Computed values

1. SrAgBi (space group P63/mmc): r²SCAN+rVV10 occupation n_4d per Ag atom 9.9, band center ε_4d − E_F of occupied Ag states -5.44 eV, occupation n_6s per Bi atom 1.8, band center ε_6s − E_F of occupied Bi states -11.43 eV, occupation n_6p per Bi atom 4.6, band center ε_6p − E_F of occupied Bi states -2.61 eV
2. Au2CuIn (space group Pmmn): DFT (r2SCAN) single-crystal elastic constant C44 16.5 GPa, single-crystal elastic constant C55 20.4 GPa, single-crystal elastic constant C66 35.2 GPa